- orthorhombic calcium dioxide (space group Cmcm, orthorhombic), biaxially strained by -1.5% in the (001) plane: HSEsol calculated E_g (direct) 5.057 eV
- chalcopyrite copper aluminum selenide, biaxially strained by -2% in the (100) plane: HSE06 calculated E_g (direct) 2.347 eV [measured: unstrained CuAlSe2 (chalcopyrite, I-42d): band gap = 2.67 eV]
- rhombohedral ZnMgSeTe (space group R3m, rhombohedral), biaxially strained by -1.6% in the (0001) plane: GLLB-SC calculated E_g (direct) 2.812 eV
- In3Al3Sb2As4 (space group P3m1), at 4 GPa: HSE06 calculated E_g (direct) 1.164 eV
- Ir4As4TeSe3 (space group R3): PBEsol calculated E_g (direct) 1.522 eV
- tetragonal TcLiRb2O4 (space group I-4, tetragonal): HSE06 calculated E_g (direct) 2.066 eV
- RbCl2 (space group I4/mmm): HSE06 calculated E_g (direct) 4.253 eV
- hexagonal Y2RbCsO4 (space group P-6m2, hexagonal): HISS calculated E_g (direct) 5.441 eV
- orthorhombic lanthanum diselenide (space group Immm, orthorhombic), biaxially strained by +2.25% in the (010) plane: r²SCAN0+SOC calculated E_g (direct) 2.951 eV, E(ε) − E(0) 7.936 meV per atom, mean biaxial stress (tension positive) 1.843 GPa
- monoclinic I2Br (space group C2, monoclinic): HSE12s+SOC calculated E_g (direct) 2.178 eV
- orthorhombic AuLaSe2 (space group Pnnm, orthorhombic), (010) biaxial strain, ε_∥ = -4.5%, ε_⊥ = 0: HSE06 calculated E_g (direct) 2.092 eV, E(ε) − E(0) 35.01 meV per atom, mean biaxial stress (tension positive) -4.750 GPa
- monoclinic SnGeSe4 (space group C2/m, monoclinic), biaxially strained by +0.75% in the (100) plane: mBJ calculated E_g (direct) 0.890 eV
- monoclinic GaInAlBAs4 (space group Pm, monoclinic), at a pressure of 3 GPa: DD-r²SCANH calculated E_g (direct) 1.125 eV
- orthorhombic AlIn2ScN4 (space group Amm2, orthorhombic), at a pressure of 10 GPa: LDA calculated E_g (direct) 1.662 eV
- CsAu2PSe4 (space group I222), at 1.5 GPa: PBEsol+D3(BJ) calculated E_g (direct) 1.297 eV
- tetragonal Zn2CdS2Se (space group I-4m2, tetragonal), keeping the MgZn2S2Se lattice: SOGGA calculated E_g (direct) 1.392 eV